Computed values

Calculations on V_O+NH near the interface of amorphous HfO2 on amorphous SiO2 (0.3 Å deep in a-HfO2, measured from interface 1) with TASK (remark: one site in one model; a metastable level in HSE06; the glass itself may hold the carrier; the same calculation in HSE06 missed its lab check) yield a defect level (+2/+1) above E_V of a-HfO2 of 0.31 eV, a defect level (+1/0) above E_V of a-HfO2 of 0.30 eV and a defect level (0/-1) above E_V of a-HfO2 of 5.01 eV.
Calculations on the Ni_i defect in zinc-blende ZnS with r2SCAN with HSE06 band edges (remark: a lower state may be missing; a further charge may be stable) yield an upper limit of the stable charge-state range of 2 e and a minimum stable charge q_min of 0.00 e.
With ωB97M-V//ωB97X-D3(BJ), we obtain for the gas-phase reaction CoCp2 + Si(OH)3(Si(OH)3) → Co(Si(OH)3)Cp + Si(OH)3(cyclo[CHCHCHCHCH]) (second reactant: a molecular model of an oxygen vacancy, which is an Si-Si bond; surface modeled: silica) (remark: another of the model's groups binds in the highest saddle, which may lie too low) a Eckart tunneling factor at the highest transition state (100 °C, doublet path) of 1, a Eckart tunneling factor at the highest transition state (200 °C, doublet path) of 1, a Eckart tunneling factor at the highest transition state (300 °C, doublet path) of 1 and a Eckart tunneling factor at the highest transition state (400 °C, doublet path) of 1.
Calculations on the reaction N-SiH2(NHtBu)* + H → N-SiH(NHtBu)* + H2 (hydrogen abstraction by a radical; following N-H* + SiH2(NHtBu)2 → N-SiH2(NHtBu)* + tBuNH2; the grafted Si is bonded to one NH of the surface) on β-Si3N4(0001) surface with 6.0 NH2/nm² and 6.0 NH/nm² (cell area 1.50 nm²) with r2SCAN+rVV10 (remark: no other adsorption site was searched) yield a zero-point energy correction to the adsorption energy before reaction of 0.04 eV.
With LAK ΔSCF on r2SCAN geometries, we obtain for the nearest metal to an H on metal at an O vacancy holding one H (charge +1) in amorphous oxide with a metal composition of In:Ga:Zn = 3:1:1 (remark: not checked against measurements; a learned potential made the glass; without the cell's charged background, about 0.2 eV higher per unit of positive charge; some sites include a lasting rearrangement of the glass) an average Ga 2p chemical shift at 8 gallium sites from the mean gallium binding energy in the defect-free film of 0.15 eV, a ΔE_B(Ga 2p) relative to the Ga average in the defect-free film (minimum of 8 Ga sites) of -0.32 eV, a shift in Ga 2p core-electron binding energy (ΔCEBE) from the Ga average of the film without defects, maximum of 8 gallium sites of 0.63 eV, a Ga 2p core-level binding energy shift relative to the Ga average in the defect-free film, averaged over the 3 sites bonded to 3 O and 1 H of 0.04 eV, a Ga 2p core-level binding energy shift relative to the Ga average in the defect-free film, averaged over the 5 sites bonded to 4 O and 1 H of 0.21 eV and an average In 3d chemical shift at 10 indium sites from the mean indium binding energy in the defect-free film of 0.14 eV.
With LAK on r2SCAN geometries, we obtain for heavily magnesium-doped GaP (F-43m, 1.5×10²¹ dopant atoms/cm³ on 6.25% of the gallium sites) (periodic neutral impurities, r2SCAN lattice of the undoped host, spin-orbit coupling neglected) (remark: not checked against measurements) a ratio of free-hole concentration to dopant concentration of 1.
With r2SCAN+rVV10//rev-vdW-DF2, we obtain for the reaction AlCl3* → AlCl2* + Cl* on Al-terminated Al3Ta(110) precovered with 15.1 F per nm² (1.4 nm² cell) (remark: the same calculation in rev-vdW-DF2 missed its lab check on clean surfaces' barriers; the surface itself rearranges; the layer rearranges into a lower form than its reference; it may split as it lands; counts from the reactant's rearranged layer; the search may have missed a lower arrangement of the layer; may include a further rebuilding of the surface) a forward barrier E_a,fwd, referenced to the adsorbed reactant of 0.17 eV.
With HISS, we obtain for an O vacancy with added H near the interface of orthorhombic Hf0.5Zr0.5O2(100) on amorphous SiO2 (3.0 Å into the orthorhombic Hf0.5Zr0.5O2 from interface 1) (remark: one site in one model; a nearby site is lower; a lower state of another sort isn't counted; the passivant doesn't stay bonded at the defect; its depth differs with its charge; not checked against measurements) a passivation energy E_pass (H2-molecule reference, negative = exothermic) at midgap Fermi level of orthorhombic Hf0.5Zr0.5O2 of -0.56 eV.
Calculations on a Hf atom (in C13H17HfO; bonded to O and 10 C, and to O of the surface) of reacted Hf(MeCp)2Me(OMe) (split into C13H17HfO (on Mo and O) and CH3 (on Mo)) on Mo(110), with half a layer of O in threefold hollows (2×1) (coverage 0.55 per nm²) with r2SCAN on r2SCAN+rVV10 geometries (remark: other products may be lower) yield a ground-state Bader charge of Hf of 2.29 e, a Bader charge of Hf with the core hole (hole charge included) of 2.07 e and a Bader electrons gained by the adsorbate upon core-hole creation (overestimates the charge transfer) of 0.87.
Calculations on the gas-phase ligand exchange TiBr4 + GeH4 → TiHBr3 + GeH3Br with PW6B95-D3(BJ)//ωB97X-D3(BJ) (remark: not checked against measurements) yield a Δ‡H at 298 K (singlet PES, referenced to separated reactants) of 128.3 kJ mol⁻¹.
With r2SCAN, we obtain for Be-doped GaAlAs2 (P-4m2, 3.12% of Ga sites substituted, 3.4×10²⁰ cm⁻³) (neutral dopants arranged periodically in an ordered alloy, cell fixed to the undoped r2SCAN cell) (remark: the same calculation in HSE06 missed its lab check) a Δm*_opt/m*_opt due to SOC (undoped host, rigid bands, same p) of 23 %.
With r2SCAN on r2SCAN+rVV10 geometries, we obtain for a Cl atom (in Cl5Ga2; bonded to 2 Ga) of the adsorbed product of the step O-H* + Ga2Cl6 → O-Ga2Cl5* + HCl on surface-hydroxylated (0001) α-Al2O3 (areal density of bridging OH = 15.3 nm⁻²) (0.73 nm⁻² coverage) (remark: the product may have lower forms) a ground-state Bader charge of Cl of -0.58 e, a Bader charge of Cl with the core hole (hole charge included) of 0.07 e and a Bader electrons gained by the adsorbate upon core-hole creation (overestimates the charge transfer) of 0.19.